DFT results

Crystal, Space group, Case, Functional, Remark, Result
Pb₂SnSe₂Te, P-3m1, "neutral Pb vacancy, calculated in a cell of 24 atoms", SOGGA, -, calculated occupied-unoccupied gap 0.141 eV
K₄PbF₆, R-3c, "neutral K vacancy (8-fold site), calculated in a cell of 44 atoms", LDA, doubtful: the cell's symmetry or starting geometry may have kept it from a lower structure, calculated occupied-unoccupied gap 0.000 eV
Mg₄AlNbO₈, F-43m, "neutral Nb vacancy, calculated in a cell of 56 atoms", RS-DDH, -, calculated occupied-unoccupied gap 0.000 eV; net spin magnetisation per cell 5 μ_B; maximum local spin moment 0.839 μ_B
Sn₅Ge₂Si₅, P1, -, TM, -, calculated occupied-unoccupied gap 0.000 eV
CrF₅, Pbcm, "F-site O (site 3 of 4), on 1 of 20 sublattice sites", r2SCAN+rVV10, -, calculated occupied-unoccupied gap 0.596 eV
CsAlCl₄, Pnma, "neutral Cl vacancy (site 1 of 3), calculated in a cell of 24 atoms", evGW0@r2SCAN, -, calculated occupied-unoccupied gap 4.436 eV
SnSi5Ge6, P2, "neutral Sn-on-Ge antisite (next to 4 Si), 24-atom cell", SOGGA11, -, calculated occupied-unoccupied gap 0.000 eV
ordered In₀.₄Ga₀.₆As₀.₈Sb₀.₂, I-4m2, -, r2SCAN, -, calculated occupied-unoccupied gap 0.112 eV